Compound & Space group & Case & Theory & Remark & Result \\
\hline
scandium silicide Sc$_{3}$Si & P6$_{3}$/mmc, No. 194 & - & HSE06 hybrid DFT & doubtful: the k-mesh, or the interpolation on it, may be too coarse & density of electronic states g(E) within roughly 0.2 eV on either side of the Fermi level 1.017 states/eV per atom \\
intermetallic PtAg & R$\bar{3}$m, No. 166 & keeping the PtPd lattice & TASK & - & density of electronic states g(E) within roughly 0.2 eV on either side of the Fermi level 0.333 states/eV per atom; average v$_{F}$ 9.780 10⁵ m/s \\
intermetallic CdIrZn$_{2}$ & I$\bar{4}$m2, No. 119 & - & HSE06 hybrid DFT & - & density of electronic states g(E) within roughly 0.2 eV on either side of the Fermi level 0.268 states/eV per atom; average v$_{F}$ 7.950 10⁵ m/s \\
TiZrMoIr & F-43m & on the lattice of TiTaMoIr & TPSS & - & density of electronic states g(E) within roughly 0.2 eV on either side of the Fermi level 0.810 states/eV per atom; average v$_{F}$ 3.721 10⁵ m/s \\
calcium iridium germanide CaIrGe$_{2}$ & R$\bar{3}$m, No. 166 & keeping the SrIrGe$_{2}$ lattice & HSE06 hybrid DFT & - & density of electronic states g(E) within roughly 0.2 eV on either side of the Fermi level 0.511 states/eV per atom; average v$_{F}$ 4.814 10⁵ m/s \\
titanium aluminum nitride Ti$_{6}$Al$_{2}$N & Fm$\bar{3}$m, No. 225 & - & HSE06 hybrid DFT & - & density of electronic states g(E) within roughly 0.2 eV on either side of the Fermi level 0.981 states/eV per atom \\
intermetallic Mg$_{4}$Ag$_{3}$In & P4/mmm, No. 123 & - & r2SCAN meta-GGA & - & density of electronic states g(E) within roughly 0.2 eV on either side of the Fermi level 0.250 states/eV per atom \\
Ba5In & P4/mmm & -2.4% biaxial strain in the (100) plane & AM05 & - & density of electronic states g(E) within roughly 0.2 eV on either side of the Fermi level 1.502 states/eV per atom \\
intermetallic LaIr$_{2}$Ga$_{2}$ & I4/mmm, No. 139 & - & vdW-DF3-opt2 & - & density of electronic states g(E) within roughly 0.2 eV on either side of the Fermi level 0.462 states/eV per atom \\
VMoSe$_{2}$Te$_{2}$ & P3m1, No. 156 & - & LAK & - & density of electronic states g(E) within roughly 0.2 eV on either side of the Fermi level 0.141 states/eV per atom; spin polarization ratio near the Fermi energy 19.50 %; maximum local spin moment 1.153 μ_B \\
intermetallic Nb$_{7}$Pt & I4/mmm, No. 139 & keeping the V$_{7}$Pt lattice & PBEsol+SOC & - & density of electronic states g(E) within roughly 0.2 eV on either side of the Fermi level 0.660 states/eV per atom \\
silver aluminum telluride AgAlTe$_{2}$ & R$\bar{3}$m, No. 166 & - & HSE06 hybrid DFT & - & density of electronic states g(E) within roughly 0.2 eV on either side of the Fermi level 0.224 states/eV per atom; average v$_{F}$ 5.240 10⁵ m/s \\
intermetallic V$_{2}$Fe & P$\bar{3}$m1, No. 164 & external pressure of 7.5 GPa & r2SCAN meta-GGA & - & density of electronic states g(E) within roughly 0.2 eV on either side of the Fermi level 0.437 states/eV per atom \\
copper zinc telluride CuZn$_{3}$Te$_{4}$ & P$\bar{4}$3m, No. 215 & biaxially strained by -1% in the (110) plane & r2SCAN+SOC & - & density of electronic states g(E) within roughly 0.2 eV on either side of the Fermi level 0.472 states/eV per atom \\
TaVW2 & Imm2 & on the lattice of TaNbW2 & TASK & - & density of electronic states g(E) within roughly 0.2 eV on either side of the Fermi level 0.827 states/eV per atom; average v$_{F}$ 4.539 10⁵ m/s \\
MoTiCN & Pmm2, No. 25 & - & HSE06 hybrid DFT & - & density of electronic states g(E) within roughly 0.2 eV on either side of the Fermi level 0.424 states/eV per atom; average v$_{F}$ 3.266 10⁵ m/s \\
intermetallic TiTaW$_{6}$ & Amm2, No. 38 & - & AM05 & - & density of electronic states g(E) within roughly 0.2 eV on either side of the Fermi level 0.572 states/eV per atom \\
TaWN2 & Pmc21 & - & OFR2 & - & density of electronic states g(E) within roughly 0.2 eV on either side of the Fermi level 0.581 states/eV per atom \\
osmium palladium phosphide OsPdP & F$\bar{4}$3m, No. 216 & keeping the OsPdAs lattice & r2SCAN-L & - & density of electronic states g(E) within roughly 0.2 eV on either side of the Fermi level 0.479 states/eV per atom; average v$_{F}$ 6.598 10⁵ m/s \\
intermetallic MoIr & P4/mmm, No. 123 & - & WC & - & density of electronic states g(E) within roughly 0.2 eV on either side of the Fermi level 0.529 states/eV per atom; average v$_{F}$ 7.205 10⁵ m/s \\
scandium nickel gallium germanide Sc$_{3}$NiGa$_{3}$Ge$_{2}$ & P$\bar{6}$2m, No. 189 & - & LAK & doubtful: the cell isn't fully relaxed & density of electronic states g(E) within roughly 0.2 eV on either side of the Fermi level 0.493 states/eV per atom \\
CaF2-type CoSi$_{2}$ & - & - & WC & - & density of electronic states g(E) within roughly 0.2 eV on either side of the Fermi level 0.343 states/eV per atom; average v$_{F}$ 7.508 10⁵ m/s \\
intermetallic AuCd & R$\bar{3}$m, No. 166 & - & r2SCAN meta-GGA & - & density of electronic states g(E) within roughly 0.2 eV on either side of the Fermi level 0.304 states/eV per atom; G$_{VRH}$ 13.91 GPa; VRH-averaged elastic modulus E 39.88 GPa; single-crystal elastic constant C11 106.3 GPa; single-crystal elastic constant C12 84.65 GPa; single-crystal elastic constant C13 95.84 GPa \\
InGaAsBi & P$\bar{4}$m2, No. 115 & - & DFT (PBEsol) & - & density of electronic states g(E) within roughly 0.2 eV on either side of the Fermi level 0.092 states/eV per atom; G$_{VRH}$ 20.33 GPa; VRH-averaged elastic modulus E 53.38 GPa; single-crystal elastic constant C11 76.70 GPa; single-crystal elastic constant C12 28.52 GPa; single-crystal elastic constant C13 37.07 GPa \\
palladium selenide Pd$_{3}$Se$_{2}$ & R32, No. 155 & - & r2SCAN meta-GGA & - & density of electronic states g(E) within roughly 0.2 eV on either side of the Fermi level 0.364 states/eV per atom \\
intermetallic TiCu$_{5}$ & Cmmm, No. 65 & - & r2SCAN+SOC & - & density of electronic states g(E) within roughly 0.2 eV on either side of the Fermi level 0.701 states/eV per atom \\
Cd2SeS & C2/m & - & DFT (PBEsol) & - & density of electronic states g(E) within roughly 0.2 eV on either side of the Fermi level 0.100 states/eV per atom \\
lanthanum copper telluride LaCuTe & P$\bar{6}$m2, No. 187 & keeping the LaPdTe lattice & SG4 & - & density of electronic states g(E) within roughly 0.2 eV on either side of the Fermi level 0.238 states/eV per atom; average v$_{F}$ 3.394 10⁵ m/s; direction-averaged Drude plasma frequency 1.684 eV; basal-plane Drude plasma energy ħω_p 1.745 eV; c-axis unscreened plasma energy 1.556 eV; product of resistivity and electron mean free path, averaged over directions 74.32 10⁻¹⁶ Ω m² \\
ordered Mo$_{0.25}$W$_{0.75}$ & P4/mmm, No. 123 & - & AM05 & - & density of electronic states g(E) within roughly 0.2 eV on either side of the Fermi level 0.479 states/eV per atom; average v$_{F}$ 5.682 10⁵ m/s \\
CaNiSi & P4/nmm & - & DFT-LDA & - & density of electronic states g(E) within roughly 0.2 eV on either side of the Fermi level 0.643 states/eV per atom \\
InGa$_{4}$P$_{2}$Bi$_{3}$ & I$\bar{4}$m2, No. 119 & - & DFT-LDA & - & density of electronic states g(E) within roughly 0.2 eV on either side of the Fermi level 0.087 states/eV per atom \\
intermetallic LiMoOsGa & F$\bar{4}$3m, No. 216 & keeping the LiMoOsAl lattice & r2SCAN+SOC & - & density of electronic states g(E) within roughly 0.2 eV on either side of the Fermi level 0.105 states/eV per atom \\